1. orthorhombic Mn2CoO3 [Immm]: GGA-PBEsol magnetic moment per atom 1.89 μ_B/atom
2. rhombohedral ScIn2GaO6 [R3]: GGA-PBE (remark: doubtful) directionally averaged hole effective mass (harmonic mean) 1.742 m_e
3. TiMoN2 [P-6m2]: PET-OMAD-S (machine-learned potential) (remark: without LO-TO splitting) maximum zone-center phonon frequency (no LO-TO splitting) 649 cm^-1
4. trigonal ordered Al0.5Ga0.5As(11-20) slab [P3m1], 16.0 Å thick layer: PBE+D3(BJ) E_vac − E_VBM 5.03 eV
5. rhombohedral ordered Ga0.2Al0.8As0.6Sb0.4 [R3m]: GGA-PBEsol Hill shear modulus 33.05 GPa, Young's modulus (Voigt–Reuss–Hill average) 84.14 GPa, C11 109.9 GPa, C12 39.87 GPa, C13 33.07 GPa, C33 123.5 GPa
6. tetragonal ordered Al0.75In0.25 [I4/mmm], point defect Pb_{In}, 1-in-9 replacement: GGA-PBEsol length of lattice vector a 4.266 Å, cell parameter along the c axis 8.273 Å, mean distance between the dopant and its 12 nearest neighbours 3.046 Å, atomic volume change ΔΩ/Ω_0 1.139 %
7. SnPtSSe3 [P3m1], As substituting for Se (site 1 of 3), 1 in 12: r2SCAN+D3(BJ)-ATM density of states within about 0.4 eV of the Fermi energy 0.202 states/eV per atom
8. rhombohedral Bi2Te3 [R-3m], 2D sheet, 2L: HSEsol E_vac − E_VBM 5.33 eV [measured: Bi2Te3 (R-3m): ionisation energy = 5.3 eV (photoemission threshold)]
9. tetragonal TiTaNbC3 [I4mm]: r²SCAN length of lattice vector a 3.137 Å, cell parameter along the c axis 13.29 Å
10. orthorhombic NbMo2(010) slab [Fmmm], 11.3 Å thick layer: GGA-PBEsol density of states within about 0.2 eV of the Fermi energy 0.731 states/eV per atom
11. Al4AsP3 [P-43m]: GGA-PBE formation enthalpy -0.59 eV per atom
12. Ba2NbTiO6 [P4/mmm], K substituting for Ba, 1 in 6: GGA-PBE (remark: doubtful) density of states within about 0.4 eV of the Fermi energy 0.176 states/eV per atom
13. Sr7CaIn2Bi2 [Fmm2]: PBE+SOC (remark: doubtful: it includes the strain energy of another functional's geometry) E_mix (ref. Ca4InBi and Sr4InBi, both P4mm) -12.66 meV/atom
14. rutile-type RuO2, point defect Bi_{Ru}, dopant: Bi, 12.5%: AM05 density of states within about 0.4 eV of the Fermi energy 0.638 states/eV per atom
15. monoclinic ordered Zr0.5Ti0.5O2 [C2/m], point defect Nb_{Ti}, 1-in-6 replacement: GGA-PBEsol ΔE_sub 1.95 eV
16. RbRu2Ge2 [Fddd]: optB88-vdW (remark: doubtful) density of states within about 0.2 eV of the Fermi energy 0.499 states/eV per atom